Simulation summary

| Compound | Symmetry | System | Theory | Remark | Energy of formation [eV per atom] |
|---|---|---|---|---|---|
| NbTaC | Pmc2₁, orthorhombic | - | hybrid DFT (HSE06) | - | -0.74 |
| CuCo₃Ru | R3m, rhombohedral | - | DFT (PBEsol) | - | 0.16 |
| AlAgSc | P6̄2c, hexagonal | - | rMS-RPBEl | doubtful: it includes the strain energy of another functional's geometry | -0.43 |
| Sn₄Ge₃Si₃ | Imm2, orthorhombic | - | DFT (LDA) | - | 0.10 |
| Co₂Lu₄Mg₃ | P2/m, monoclinic | - | DFT (r2SCAN) | - | -0.10 |
| TiWNb₂C₄ | R3m, rhombohedral | - | BEEF-vdW | doubtful: it includes the strain energy of another functional's geometry | -0.50 |
| V3AlN | Cmcm | - | DFT (PBEsol) | - | -0.73 |
| Ti₃Zr₅O₄ | Cm, monoclinic | - | BLYP | doubtful: it includes the strain energy of another functional's geometry | -1.83 |
| CoRuZrSc | F4̄3m, cubic | - | DFT (LDA) | doubtful: it includes the strain energy of another functional's geometry | -0.51 |
| Zr3Ta3NiGe2 | P-62m | - | DFT (LDA) | doubtful: it includes the strain energy of another functional's geometry | -0.35 |
| Al₃CuRu₂ | Pmma, orthorhombic | - | DFT (PBEsol) | - | -0.55 |
| AlAgZr | Cmcm, orthorhombic | - | r2SCAN-L | doubtful: it includes the strain energy of another functional's geometry | -0.29 |
| Sr2LaRh | R3m | - | hybrid DFT (HSE06) | doubtful: it includes the strain energy of another functional's geometry | -0.37 |
| Ni₆PdCo₂ | C2/m, monoclinic | - | DFT (PBEsol) | - | 0.02 |
| CdRb₂F₂Cl₂ | I4/mmm, tetragonal | - | DFT (LDA) | doubtful: it includes the strain energy of another functional's geometry | -2.36 |
| Nb4VC5 | C2/m | - | DFT (PBEsol) | - | -0.58 |
| NbCoNiAl | F-43m | - | DFT (LDA) | doubtful: it includes the strain energy of another functional's geometry | -0.41 |
| W₂S₃Te | P2/m, monoclinic | - | r2SCAN+D3(BJ)-ATM+SOC | - | -0.72 |
| GaAlAuRh₂MnTi₂ | I2₁2₁2₁, orthorhombic | - | r2SCAN+rVV10 | - | -0.67 |
| Pt₂Rh₃RuIr | Cm, monoclinic | - | hybrid DFT (HSE06) | - | 0.00 |
| Zn₃Hg₂Se₂STe₂ | Cm, monoclinic | - | hybrid DFT (HSE06) | - | -0.55 |
| PtTa₃ | Pm3̄n, cubic | - | PET-OMAD-S (machine-learned potential) | - | -0.43 |
| Al₆IrCa | P4/mmm, tetragonal | - | SevenNet-0 (machine-learned potential) | - | -0.44 |
| Al₂Te₂S₃ | C2/m, monoclinic | - | rev-vdW-DF2 | - | -0.61 |
| RhIr₂Nb | P4/mmm, tetragonal | - | r2SCAN+SOC | - | -0.64 |
| KCs₂HSe₂O₈ | C2/m, monoclinic | - | vdW-DF-cx | - | -1.31 |
| Hf₂PSe | R3m, rhombohedral | - | hybrid DFT (HSE06) | doubtful: it includes the strain energy of another functional's geometry | -1.30 |
| Ca₄SrS₅ | C2/m, monoclinic | - | PET-MAD-S 1.6 (machine-learned potential) | - | -2.48 |
| Hf2NiSi2 | P4/mbm | - | DFT (r2SCAN) | - | -0.78 |
| SnIrMn₂Sc₃Ge₂ | Amm2, orthorhombic | - | N12 | - | -0.65 |
| Ir₂Si | Pnma, orthorhombic | - | r2SCAN+SOC | doubtful: it includes the strain energy of another functional's geometry | -0.46 |
| AgNCO | P2₁/m, monoclinic | 2D form, 1 ML | MACE-MPA-0+D3(BJ) (machine-learned potential) | - | -0.24 |